PBEsol+D3 gives Ba2BiSb3O8 (Cm, no. 8) a hole effective mass mh* harmonically averaged over directions of 1.390 mₑ. rev-vdW-DF2 predicts that the (100) BeCd2SeTe2 surface (I-4m2, no. 119) (film thickness 4.2 Å) has a VBM depth below vacuum of 5.31 eV. HSE predicts that the (100) TaMo3 surface (C2/m, no. 12) (film thickness 4.7 Å) has a theoretical VBM–CBM gap of 0.00 eV. HSE gives Y substituting for Ba in Ba2NiOsO6 (Fm-3m) (1 in 8) (remark: doubtful: it includes the strain energy of another functional's geometry) an energy of substitution of -2.76 eV. GGA-PBEsol gives Ca2Cu3O5 (Cmmm, no. 65) a Debye temperature ΘD from the average sound velocity of 476.0 K. rev-vdW-DF2 predicts that the (001) surface of PtSbTe (P213) (13.1 Å film) has a vacuum work function of 4.74 eV. r²SCAN predicts that Ti3VSi8 (C2, no. 5) has a cell length a of 3.496 Å, a b-axis length of 13.33 Å and a unit-cell edge length c of 7.111 Å. SCAN+rVV10 gives a neutral Cu vacancy in IrRhCuSi (F-43m) (32-atom cell) (remark: doubtful: the average over energy may be far from the value at the Fermi level itself, and can even change the other way) an electronic density of states near the Fermi level (within about 0.4 eV) of 0.446 states/eV per atom. HSE gives KAg2SbSe4 (I-42m, no. 121) an enthalpy of formation of -0.46 eV per atom. GGA-PBEsol predicts that a (101) surface slab of TaAl6 (approx. thickness: 8 Å, orientation: {771} (parent cubic basis)) has a cell length a of 2.815 Å, a b-axis length of 28.79 Å, a ⟨dNN⟩ of 2.742 Å and a separation of the outermost nuclei along the surface normal of 7.825 Å. BEEF-vdW gives La2H4BrCl (P2/m) a hole effective mass mh* harmonically averaged over directions of 0.677 mₑ and a LaH2Br–LaH2Cl mixing energy (R-3m endmembers as reference) of 0.490 meV/atom. HSE predicts that a neutral Hf-on-Y antisite in Y2HfIr3 (P4/mmm) (24-atom cell, from the pure elements) (remark: doubtful: it includes the strain energy of another functional's geometry) has an energy of formation of 0.08 eV. HSE12 predicts that a sheet of Sn5S6Se4 has an electron affinity (EA) of 4.92 eV. BEEF-vdW gives a neutral Sr-on-Pd antisite (site 1 of 4) in Sr2Pd3AsP2 (Immm) (32-atom cell) an electronic density of states near the Fermi level (within about 0.4 eV) of 0.339 states/eV per atom. PET-MAD-S 1.6 (machine-learned potential) predicts that CsLiHgF6 (P312, no. 149) has a Voigt–Reuss–Hill shear modulus of 8.19 GPa, a Hill Young's modulus EH of 22.26 GPa, a C11 of 36.86 GPa, a C12 of 21.44 GPa, a C13 of 18.74 GPa and a C33 of 44.32 GPa. GGA-PBEsol predicts that the (110) FeCo2Pt5Ni2 surface (P4/mmm, no. 123) (film thickness 5.7 Å) has a magnetic moment of 1.05 Bohr magnetons per atom.